Calculated properties

Nb2Sn3 (space group Cmce), (001) surface, 14.2 Å film / DFT (PBEsol) / work function 4.32 eV
(010) monoclinic MgCdSeTe surface (space group #9), 8.8 Å thick film / HSE06 hybrid DFT / electron affinity 3.49 eV
(100) tetragonal Sr₂CuFeO₃S surface (space group #129), 7.7 Å thick film / r2SCAN meta-GGA / largest spin moment on one atom 3.911 μB
hexagonal NbAu₂ (space group #191), tungsten incorporated on the niobium sublattice (W_Nb), substitution level 1/9 / DFT (PBEsol) (remark: doubtful) / substitution energy 1.95 eV
monoclinic TaMo₃ReS₁₀ (space group #8), isolated sheet, 1 layer thick / HSE06+D3(BJ) / ionization potential 5.69 eV
hexagonal Mg₂Cu₃Zn (space group #194), neutral antisite zinc on the magnesium sublattice (Zn_Mg), 36-site supercell / r2SCAN+D4 / density of states within about 0.4 eV of the Fermi level 0.328 states/eV per atom
(001) monoclinic CaLaAgSe₃ surface (space group #11), 17.9 Å thick film / r2SCAN meta-GGA / electron affinity 3.85 eV
Zr₃S₂Se₄, neutral selenium vacancy (V_Se) (site 2 of 2) in a sheet, 27-site supercell / DFT-LDA / work function 5.21 eV
tetragonal MgPt₅Ag₂ (space group #139) / EAM (force field) / bulk modulus 206 GPa
trigonal K₂MgCoH₆ (space group #147), neutral hydrogen vacancy (V_H), 30-site supercell / HSE06 hybrid DFT / density of states within about 0.4 eV of the Fermi level 0.183 states/eV per atom
(101̄0) hexagonal Ga₃Bi surface (space group #194), 11.4 Å thick film / r2SCAN meta-GGA (remark: doubtful) / density of states within about 0.2 eV of the Fermi level 0.274 states/eV per atom
monoclinic Sr₂CaLaTe₄ (space group #10) / PBEsol+D3(BJ) (remark: doubtful: it includes the strain energy of another functional's geometry) / energy of formation -1.63 eV per atom
(001) orthorhombic Cs₂S surface (space group #62), 15.4 Å thick film / HSE03 / theoretical smallest direct gap 2.093 eV
M-type LuTaO4 (space group C2/c), Zn substituting for Ta, 1 in 4 / OFR2 (remark: doubtful: it includes the strain energy of another functional's geometry) / substitution energy 10.66 eV
orthorhombic TaTi₉Rh₆ (space group #65), small pair separation / r2SCAN meta-GGA / density of states within about 0.4 eV of the Fermi level 0.824 states/eV per atom
YCuP (space group P63/mmc), neutral Cu-on-P antisite, 24-atom cell, from the pure elements / HSE06 hybrid DFT (remark: doubtful: it includes the strain energy of another functional's geometry) / defect formation energy 3.69 eV